Q: What does r2SCAN give for Lu_{Ba} in cubic perovskite BaFeO₃ (1 of 8 replaced)?
A: The electronic DOS in a window of about ±0.4 eV centered on the Fermi energy is 0.195 states/eV per atom, the total spin moment per cell is 31.97 Bohr magnetons and the largest single-site spin moment (m_max) is 3.439 Bohr magnetons.

Task: estimate the PBEsol result for Zn substituting for Zr in rock-salt ZrC (Fm-3m) (1 in 16).
Answer: electronic DOS in a window of about ±0.4 eV centered on the Fermi energy 0.253 states/eV per atom

Q: What does r²SCAN+SOC give for Nb_{Hf} in HfRu₂FeC (P2/m, no. 10) (1 of 6 replaced)?
A: The electronic DOS in a window of about ±0.4 eV centered on the Fermi energy is 0.437 states/eV per atom.

Q: What does LDA give for Nᵢ[0] in Sc₅BiTe₄ (Immm, no. 71) (supercell size: 30 atoms)?
A: The electronic DOS in a window of about ±0.4 eV centered on the Fermi energy is 0.637 states/eV per atom.